formula	space group	case	functional	result	measured
orthorhombic FeSi<sub>2</sub>	-	+1.5% biaxial strain in the (100) plane	PBEsol	calculated minimum direct band gap 0.789 eV	unstrained FeSi2 (β, Cmce): smallest direct gap = 0.85 eV
BiTe<sub>3</sub>Y<sub>4</sub>	Cmmm	-	PET-MAD-S 1.6 (machine-learned potential)	atomic volume 30 Å³ per atom	-
HfTiAu2Cu2In2	I-4	-	PBEsol	density of states N(E) averaged over approximately E<sub>F</sub> ± 0.4 eV 0.713 states/eV per atom	-
Cd<sub>4</sub>Se<sub>5</sub>Sn	I-4	-	MACE-MPA-0 (machine-learned potential)	polycrystalline shear modulus in the Voigt-Reuss-Hill approximation 4.52 GPa; Young's modulus E in the Hill approximation 13.01 GPa; single-crystal elastic constant C11 41.44 GPa; single-crystal elastic constant C12 33.82 GPa; single-crystal elastic constant C13 33.26 GPa; single-crystal elastic constant C33 44.14 GPa	-